{"compound": "1T-TaSe2", "space_group": "P-3m1", "method": "vdW-DF-C09", "formation energy [eV per atom]": -0.81}
{"compound": "Rh5Co", "space_group": "P-3m1", "method": "r2SCAN meta-GGA", "remark": "doubtful", "bulk modulus [GPa]": 261}
{"compound": "CaSeO3", "space_group": "P21/c", "system": "+1.5% biaxial strain in the (010) plane", "method": "DFT (PBEsol)", "electron effective mass [electron masses]": 1.21}
{"compound": "Co2B3", "space_group": "P63/mmc", "system": "at the lattice parameters of Ru2B3", "method": "HSE06 hybrid DFT", "calculated band gap [eV]": 0.00}
{"compound": "ordered Hf0.5Zr0.5Sb0.5As0.5", "space_group": "P3m1", "method": "r2SCAN meta-GGA", "calculated band gap [eV]": 0.00}
{"compound": "Mn7Ru", "space_group": "I4/mmm", "method": "SevenNet-0 (machine-learned potential)", "volume [Å³ per atom]": 11.1}
{"compound": "HgInGa4Te8", "space_group": "P-42m", "method": "PET-MAD-S 1.6 (machine-learned potential)", "elastic constant C44 [GPa]": 19.52, "Poisson's ratio (Hill average)": 0.264, "longitudinal speed of sound in a polycrystal [km/s]": 2.962, "transverse speed of sound in a polycrystal [km/s]": 1.677, "elastic Debye temperature [K]": 173.3}
{"compound": "C6H9N3S2", "space_group": "P21", "system": "+2.4% (001) biaxial strain", "method": "r2SCAN+D3(BJ)-ATM", "calculated smallest direct gap [eV]": 2.295}
{"compound": "VNiSi", "space_group": "Pnma", "system": "-2% (010) biaxial strain", "method": "PET-OMat-S (machine-learned potential)", "volume [Å³ per atom]": 12.0}
{"compound": "TaRuCu3Pt", "space_group": "Cm", "system": "Cm order with 33% unlike pairs", "method": "HISS", "remark": "doubtful: it includes the strain energy of another functional's geometry", "energy relative to the R3m order [meV/atom]": 1.151}
{"compound": "Sc4RuCu2Zn", "space_group": "R-3m", "method": "MACE-MPA-0 (machine-learned potential)", "lowest optical phonon at the zone centre (negative if imaginary) [cm⁻¹]": 88.37}
{"compound": "ordered Cd0.25Hg0.5Zn0.25Te", "space_group": "P-4m2", "method": "DFT (PBEsol)", "remark": "without LO-TO splitting", "highest zone-center phonon [cm⁻¹]": 172}